Simulation summary

1. orthorhombic dinickel silicide (Pnma), Ti_Si center: PBEsol on r2SCAN geometries (remark: not checked against measurements) solution energy of Ti relative to bulk Ti and bulk Si 0.70 eV
2. hexagonal tantalum nitride (P-6m2), Ir_N center, element-rich limits at μi = μi(pure element) or where a vacancy formation energy reaches zero, other compounds neglected: optB86b-vdW on r2SCAN geometries (remark: not checked against measurements) heat of solution of bulk iridium at the Ta-rich limit 7.59 eV, heat of solution of bulk iridium at the N-rich limit 10.26 eV
3. cubic nickel disilicide (Fm-3m), Zn_i center: optB86b-vdW on r2SCAN geometries (remark: not checked against measurements; it pushes an atom of Si off its site) heat of solution of Zn from bulk zinc 3.33 eV
4. cubic niobium carbide (Fm-3m), La_Nb center: PBEsol on r2SCAN geometries (remark: not checked against measurements; the ideal crystal is unstable in this method; may not be converged with the cell's size) solution energy of La relative to bulk La and bulk Nb 4.14 eV